First-principles data

1. monoclinic HfO2 [P21/c], Si on Hf's site next to a vacancy of O, charge +1, spin 1/2, on the O site with 3 Hf at a mean 2.08 Å, about C1 symmetry, nucleus: Hf with 6 O at 2.02 to 2.29 Å, 3.8 Å from the atom with the most spin: HSE06 hybrid DFT (remark: hardly checked against measurements for such a metal; this charge is never the stable one; the orbital term is left out, and may be large; the isotropic part lacks core polarization) ¹⁷⁷Hf A-tensor eigenvalue of smallest magnitude 224 MHz, ¹⁷⁷Hf HFC principal value Aii (second largest in magnitude) 230 MHz, principal component of A(¹⁷⁷Hf) with the largest absolute value 260 MHz